Simulation summary

LAK predicts that Li2SiO3 (Cmc21) (on the r2SCAN structure) has a theoretical minimum direct energy gap of 6.52 eV.
optB88-vdW predicts that Ti3O7H2 (C2/m) has an enthalpy of formation of -2.67 eV atom⁻¹.
r2SCAN+rVV10 gives CeNaP2Se6 (P21/c) a cell parameter a of 12.112 Å, a b lattice parameter of 7.681 Å, a lattice constant c of 11.686 Å and a lattice angle β of 111.77 deg.
HSE06+D3 gives Th7Rh3 (P63mc) an enthalpy of formation of -0.67 eV atom⁻¹. Experimentally, it has a formation enthalpy of -757.3 kJ/mol (hexagonal, 298 K).